Simulation summary

Calculations on ordered Tl2SiTe2.5Se0.5 (space group P-1) with DFT-HSE06 yield a calculated band-gap energy of 1.27 eV. Calculations on B2O3 (space group Imm2) with DFT-HSE06 yield a calculated band-gap energy of 8.63 eV. When B2O3 (amorphous) is measured, the optical gap is 7.2 eV. Calculations on As2Te2Se (space group P21/c) with DFT-HSE06 yield a calculated band-gap energy of 0.94 eV. In experiments on As2Te2Se (amorphous), the optical gap is 0.89 eV (optical absorption edge). Calculations on KSrBi (space group Pnma) with DFT-r2SCAN yield a calculated band-gap energy of 1.25 eV. With DD-r2SCANH with spin-orbit coupling, we obtain for ordered MgIn2Se1.5S2.5 (space group Cm) a calculated band-gap energy of 2.48 eV. Calculations on TmWB4 (space group Pbam) with DFT-HSE06 (remark: 4f levels left out) yield a calculated band-gap energy of 0.43 eV. Calculations on TlLa2NbMo2O12 (space group P4/nbm) with G0W0 with spin-orbit coupling yield a calculated band-gap energy of 4.57 eV. Calculations on Cs2InSb2 (space group Cmcm) with DFT-HSE06 yield a calculated band-gap energy of 1.06 eV.